Relaxed structures from a DFT study of TaN (P-6m2); WC-type structure, in tension along [2-1-13]

They can include metastable forms, forms that only their symmetry keeps from distorting, and reference structures, such as a clean host or a free molecule. Many lattices were held, and may come from another functional.

The crystal (TaN), relaxed in r2SCAN with its tensile strain held at 1% and its other strains free:
{"group": "C2", "cell": {"a": 2.95, "b": 5.074, "c": 2.894, "beta": 90.7}, "sites": [["N", "2b", 0, 0.6666, 0.5], ["Ta", "2a", 0, 0, 0]]}

The crystal (TaN), relaxed in r2SCAN with its tensile strain held at 2.5% and its other strains free:
{"group": "C2", "cell": {"a": 2.971, "b": 5.06, "c": 2.907, "beta": 91.73}, "sites": [["N", "2b", 0, 0.6667, 0.5], ["Ta", "2a", 0, 0, 0]]}

The crystal (TaN), relaxed in r2SCAN with its tensile strain held at 5% and its other strains free:
{"group": "C2", "cell": {"a": 3.007, "b": 5.037, "c": 2.931, "beta": 93.41}, "sites": [["N", "2b", 0, 0.6672, 0.5], ["Ta", "2a", 0, 0.9995, 0]]}

The crystal (TaN), relaxed in r2SCAN with its tensile strain held at 7.5% and its other strains free:
{"group": "C2", "cell": {"a": 3.043, "b": 5.018, "c": 2.953, "beta": 95.1}, "sites": [["N", "2b", 0, 0.6679, 0.5], ["Ta", "2a", 0, 0.9988, 0]]}

The crystal (TaN), relaxed in r2SCAN with its tensile strain held at 10% and its other strains free:
{"group": "C2", "cell": {"a": 3.08, "b": 5.0, "c": 2.978, "beta": 96.71}, "sites": [["N", "2b", 0, 0.6689, 0.5], ["Ta", "2a", 0, 0.9978, 0]]}

The crystal (TaN), relaxed in r2SCAN with its tensile strain held at 12.5% and its other strains free:
{"group": "C2", "cell": {"a": 3.118, "b": 4.984, "c": 3.003, "beta": 98.3}, "sites": [["N", "2a", 0, 0.6701, 0], ["Ta", "2b", 0, 0.9966, 0.5]]}

The crystal (TaN), relaxed in r2SCAN with its tensile strain held at 15% and its other strains free:
{"group": "C2", "cell": {"a": 3.159, "b": 4.962, "c": 3.028, "beta": 99.79}, "sites": [["N", "2b", 0, 0.6714, 0.5], ["Ta", "2a", 0, 0.9953, 0]]}

The crystal (TaN), relaxed in r2SCAN with its tensile strain held at 20% and its other strains free:
{"group": "C2", "cell": {"a": 3.241, "b": 4.921, "c": 3.076, "beta": 102.83}, "sites": [["N", "2b", 0, 0.6745, 0.5], ["Ta", "2a", 0, 0.9922, 0]]}

The crystal (TaN), relaxed in r2SCAN with its tensile strain held at 22.5% and its other strains free:
{"group": "C2", "cell": {"a": 3.284, "b": 4.897, "c": 3.099, "beta": 104.31}, "sites": [["N", "2b", 0, 0.6762, 0.5], ["Ta", "2a", 0, 0.9905, 0]]}

The crystal (TaN), relaxed in r2SCAN with its tensile strain held at 17.5% and its other strains free:
{"group": "C2", "cell": {"a": 3.199, "b": 4.941, "c": 3.052, "beta": 101.33}, "sites": [["N", "2a", 0, 0.6728, 0], ["Ta", "2b", 0, 0.9938, 0.5]]}

The crystal (TaN), relaxed in PBEsol with its tensile strain held at 1% and its other strains free:
{"group": "C2", "cell": {"a": 2.939, "b": 5.055, "c": 2.881, "beta": 90.69}, "sites": [["N", "2b", 0, 0.6666, 0.5], ["Ta", "2a", 0, 0.0001, 0]]}

The crystal (TaN), relaxed in PBEsol with its tensile strain held at 2.5% and its other strains free:
{"group": "C2", "cell": {"a": 2.96, "b": 5.04, "c": 2.894, "beta": 91.72}, "sites": [["N", "2b", 0, 0.6666, 0.5], ["Ta", "2a", 0, 0.0001, 0]]}

The crystal (TaN), relaxed in PBEsol with its tensile strain held at 5% and its other strains free:
{"group": "C2", "cell": {"a": 2.997, "b": 5.017, "c": 2.918, "beta": 93.39}, "sites": [["N", "2b", 0, 0.667, 0.5], ["Ta", "2a", 0, 0.9997, 0]]}

The crystal (TaN), relaxed in PBEsol with its tensile strain held at 7.5% and its other strains free:
{"group": "C2", "cell": {"a": 3.034, "b": 4.997, "c": 2.94, "beta": 95.06}, "sites": [["N", "2b", 0, 0.6677, 0.5], ["Ta", "2a", 0, 0.999, 0]]}

The crystal (TaN), relaxed in PBEsol with its tensile strain held at 10% and its other strains free:
{"group": "C2", "cell": {"a": 3.072, "b": 4.977, "c": 2.964, "beta": 96.67}, "sites": [["N", "2a", 0, 0.6685, 0], ["Ta", "2b", 0, 0.9982, 0.5]]}

The crystal (TaN), relaxed in PBEsol with its tensile strain held at 12.5% and its other strains free:
{"group": "C2", "cell": {"a": 3.111, "b": 4.959, "c": 2.987, "beta": 98.25}, "sites": [["N", "2a", 0, 0.6696, 0], ["Ta", "2b", 0, 0.9971, 0.5]]}

The crystal (TaN), relaxed in PBEsol with its tensile strain held at 15% and its other strains free:
{"group": "C2", "cell": {"a": 3.152, "b": 4.94, "c": 3.011, "beta": 99.78}, "sites": [["N", "2b", 0, 0.6709, 0.5], ["Ta", "2a", 0, 0.9958, 0]]}

The crystal (TaN), relaxed in PBEsol with its tensile strain held at 20% and its other strains free:
{"group": "C2", "cell": {"a": 3.235, "b": 4.901, "c": 3.055, "beta": 102.85}, "sites": [["N", "2b", 0, 0.6739, 0.5], ["Ta", "2a", 0, 0.9928, 0]]}

The crystal (TaN), relaxed in PBEsol with its tensile strain held at 17.5% and its other strains free:
{"group": "C2", "cell": {"a": 3.193, "b": 4.92, "c": 3.033, "beta": 101.32}, "sites": [["N", "2b", 0, 0.6723, 0.5], ["Ta", "2a", 0, 0.9944, 0]]}

The crystal (TaN), relaxed in RPBE with its tensile strain held at 1% and its other strains free:
{"group": "C2", "cell": {"a": 2.978, "b": 5.123, "c": 2.922, "beta": 90.7}, "sites": [["N", "2b", 0, 0.6666, 0.5], ["Ta", "2a", 0, 0, 0]]}

The crystal (TaN), relaxed in RPBE with its tensile strain held at 2.5% and its other strains free:
{"group": "C2", "cell": {"a": 2.999, "b": 5.108, "c": 2.935, "beta": 91.74}, "sites": [["N", "2b", 0, 0.6667, 0.5], ["Ta", "2a", 0, 0, 0]]}

The crystal (TaN), relaxed in RPBE with its tensile strain held at 5% and its other strains free:
{"group": "C2", "cell": {"a": 3.036, "b": 5.086, "c": 2.959, "beta": 93.42}, "sites": [["N", "2a", 0, 0.6672, 0], ["Ta", "2b", 0, 0.9994, 0.5]]}

The crystal (TaN), relaxed in RPBE with its tensile strain held at 7.5% and its other strains free:
{"group": "C2", "cell": {"a": 3.072, "b": 5.067, "c": 2.982, "beta": 95.1}, "sites": [["N", "2b", 0, 0.668, 0.5], ["Ta", "2a", 0, 0.9987, 0]]}

The crystal (TaN), relaxed in RPBE with its tensile strain held at 10% and its other strains free:
{"group": "C2", "cell": {"a": 3.109, "b": 5.051, "c": 3.008, "beta": 96.7}, "sites": [["N", "2b", 0, 0.6691, 0.5], ["Ta", "2a", 0, 0.9976, 0]]}

The crystal (TaN), relaxed in RPBE with its tensile strain held at 12.5% and its other strains free:
{"group": "C2", "cell": {"a": 3.147, "b": 5.033, "c": 3.031, "beta": 98.32}, "sites": [["N", "2a", 0, 0.6702, 0], ["Ta", "2b", 0, 0.9965, 0.5]]}

The crystal (TaN), relaxed in RPBE with its tensile strain held at 15% and its other strains free:
{"group": "C2", "cell": {"a": 3.19, "b": 5.012, "c": 3.056, "beta": 99.81}, "sites": [["N", "2b", 0, 0.6716, 0.5], ["Ta", "2a", 0, 0.9951, 0]]}

The crystal (TaN), relaxed in RPBE with its tensile strain held at 20% and its other strains free:
{"group": "C2", "cell": {"a": 3.272, "b": 4.972, "c": 3.102, "beta": 102.91}, "sites": [["N", "2a", 0, 0.6747, 0], ["Ta", "2b", 0, 0.992, 0.5]]}

The crystal (TaN), relaxed in RPBE with its tensile strain held at 22.5% and its other strains free:
{"group": "C2", "cell": {"a": 3.315, "b": 4.95, "c": 3.125, "beta": 104.43}, "sites": [["N", "2b", 0, 0.6765, 0.5], ["Ta", "2a", 0, 0.9902, 0]]}

The crystal (TaN), relaxed in RPBE with its tensile strain held at 17.5% and its other strains free:
{"group": "C2", "cell": {"a": 3.23, "b": 4.993, "c": 3.079, "beta": 101.39}, "sites": [["N", "2a", 0, 0.673, 0], ["Ta", "2b", 0, 0.9937, 0.5]]}
